{"compound": "clean Si0.25Ge0.75(001)-2×1", "system": "band of the Si-Ge stretch of GeH3 bonded to Si (mixed with the motion of the slab's own bonds; one mode per cell) at the reacting site after the step GeH4(g) → GeH3* + H* (at the two atoms of one dimer (bare Si and bare Si)), 2.5 nm² cell", "method": "r2SCAN+rVV10", "remark": "not checked against measurements; this method's intensities are noisy on Si and Ge, and weak ones by twofold or more; the product may have lower forms", "infrared intensity per cell for polarization perpendicular to the surface [km/mol]": 0.2}
{"compound": "amorphous InGaZnO4 of low density (5.24 g/cm³)", "system": "In atom (bonded to 4 O; 2.72 Å from the defect) at an O vacancy holding two H (charge 0; as two H on metals; the missing O was bonded to 1 In, 1 Ga and 1 Zn; nearest metals Ga at 1.7 Å, Zn at 1.8 Å, In at 2.7 Å, Zn at 2.8 Å and In at 3.5 Å)", "method": "r2SCAN", "remark": "not checked against measurements; a learned potential made the glass; with the core hole its sign may differ", "In 1s XPS binding energy shift (initial-state approximation) referenced to the mean of all In sites in the defect-free film [eV]": 0.81, "initial-state In 1s core-level binding energy shift relative to the same atom in the defect-free structure [eV]": 0.73}
{"compound": "the gas-phase reaction Ti(NMe2)4 + H2O → Ti(NMe2)3(OH) + HNMe2", "method": "r2SCAN-D4//PBE0-D3(BJ)", "remark": "not checked against measurements", "molar enthalpy of reaction, Δ_rH_m, at 298 K [kJ mol⁻¹]": -52.8}
{"compound": "orthorhombic TiSi2", "space_group": "Fddd", "system": "O atoms dispersed at random in the lattice interstices, 11.9 per 100 lattice sites", "method": "PBEsol", "remark": "the interstitials may not be on their most stable site; not fully relaxed", "density ρ [g/cm³]": 4.06, "volume dilatation referred to a perfect lattice of as many sites (uncertain by no less than 0.5 percentage points) [%]": 8.6}
{"compound": "fragmentation of gaseous MoF5⁺ to MoF4⁺ and a neutral F atom", "method": "ωB97M-V//ωB97X-D3(BJ)", "remark": "not checked against measurements", "ΔE_diss(0 K) [eV]": 3.28}
{"compound": "corundum (Al2O3)", "system": "As incorporated on the Al sublattice", "method": "DD-RSH-CAM", "remark": "the host's gap may be too wide", "E(−4/−2) - E_VBM [eV]": 8.69, "E_CBM - E(−4/−2) [eV]": 1.29}
{"compound": "cubic In2O3", "system": "Bi incorporated on the In sublattice, on the In site with 6 O neighbours at a mean 2.19 Å, net spin 0 μB at charge +2 and 1 μB at charge +1, in a metastable form at charge +2", "method": "HSE06", "remark": "such energies were too low in their lab check", "vertical absorption energy for exciting an electron from the defect at charge +1 to the conduction band [eV]": 1.88}
{"compound": "bare NiAl (110) substrate", "system": "Ru atom (in a molecule with no bond to the surface; bonded to 10 C) of intact adsorbed Ru(EtCp)2, coverage 1.08 per nm²", "method": "PBEsol ΔSCF on r2SCAN+rVV10 geometries", "remark": "not checked against measurements; the hole is probably overscreened in this small cell; a charge-transfer final state, so the main line may lie higher; less sure for a transition metal in a compound", "core-level Ru 3d5/2 binding-energy shift (relative to Ru bonded to 10 C in gaseous Ru(EtCp)2, after adding the adsorbate-free surface's work function) [eV]": -0.53}
{"compound": "amorphous In-Ga-Zn-O (In:Ga:Zn = 2:3:1)", "system": "O atom (bonded to 2 Ga and 2 Zn; 2.64 Å from the defect) at interstitial H (charge -1; as H on metal; nearest metals Zn at 1.6 Å, Ga at 1.9 Å, Zn at 2.3 Å, Ga at 2.8 Å and Ga at 3.0 Å)", "method": "r2SCAN", "remark": "not checked against measurements; a learned potential made the glass; usually not the lowest form at this charge; without the cell's charged background, about 0.2 eV higher per unit of positive charge; with the core hole its sign may differ", "O 1s XPS binding energy shift (initial-state approximation) referenced to the mean of all O sites in the defect-free film [eV]": 0.02, "initial-state O 1s core-level binding energy shift relative to the same atom in the defect-free structure [eV]": -0.07}
{"compound": "orthorhombic La2Ni2In", "space_group": "Pbam", "system": "r2SCAN structure, axes c < a < b", "method": "r2SCAN + Boltzmann transport with a constant relaxation time", "remark": "this method missed its lab check on Hall coefficients for a constant mean free path; so anisotropic that a polycrystal's value can lie far from the mean", "ordinary low-field Hall coefficient R_H for B ∥ a at 295 K (negative for electrons) [×10⁻¹⁰ m³/C]": 0.396, "normal Hall coefficient at 295 K (low field along b, negative for n-type conduction) [×10⁻¹⁰ m³/C]": -1.83, "295 K low-field ordinary Hall coefficient (B along c, electrons negative, holes positive) [×10⁻¹⁰ m³/C]": -12.9, "direction-averaged ordinary low-field Hall coefficient R_H at 295 K (negative for electrons) [×10⁻¹⁰ m³/C]": -4.77}
{"compound": "the gas-phase dissociative electron attachment e⁻ + ZnEt2(OMe2) → ZnEt(OMe2)⁻ (as loosely held pieces) + C2H5", "method": "B2GP-PLYP-D3(BJ)//ωB97X-D3(BJ)", "remark": "not checked against measurements", "E_th (thermochemical, 0 K) [eV]": 2.13}
{"compound": "alpha-quartz SiO2", "space_group": "P3221", "system": "B on Si's site next to interstitial F, charge -1, C1 symmetry", "method": "PBEsol at r2SCAN's lattice", "average B–O bond length over 3 bonds to the defect B [Å]": 1.370, "d(F–Si) at the defect [Å]": 1.647}